Computed values

| compound | symmetry | case | theory | remark | result |
|---|---|---|---|---|---|
| wet-etch step in which aqueous HF2⁻ breaks the Si-O bond of the SiO2 cluster model Si(OH)2F-OSiH3 | - | 2 further explicit waters, etchant at 1 mol/L, associative path | PBE0-D3(BJ)/SMD//B3LYP-D4 | this method missed its lab check; no saddle was found, so a constrained structure stands in for it | G(TS3, Si-O breaking) − ΣG(isolated reactants) at 25 °C 33.7 kJ mol⁻¹ |
| rearranged form of bare β-Si3N4(0001) | - | recoil ejection of Si from the surface, kick 50° from the outward normal at a random open azimuth to the Si atom, which has 3 Si-N bonds to the surface and lies 0.66 Å below the highest atom, 1.50 nm² cell at 0 K, one trajectory after a recoil of 22.33 eV, the departing fragment being the kicked atoms with any ligands that hung on them, less any that have broken away | r2SCAN molecular dynamics | - | Δz_frag at t = 60.52 fs 3.54 Å; Δz_frag at t = 71.24 fs 4.01 Å; Δz_frag at t = 99.06 fs 4.50 Å |
| ordered Ga0.25Al0.75P | P-43m | substitutional vanadium on the Ga site, an ordered alloy | DD-RSH-CAM | - | dNN(V–P) at q = 0 2.40 Å; off-centre displacement of the V atom at charge 0 0.01 Å; dNN(V–P) at q = -1 2.46 Å; off-centre displacement of the V atom at charge -1 0.12 Å |
| hexagonal gallium(III) nitride | - | vacancy–In defect pair (Vac_Ga–In_Ga), charge 0, spin 3/2, about Cs symmetry | r2SCAN on HSE06 geometries | - | total spin-up minus spin-down population of the Ga atoms -0.05 electrons; total spin-up minus spin-down population of the In atoms 0.00 electrons; total spin-up minus spin-down population of the N atoms 3.05 electrons |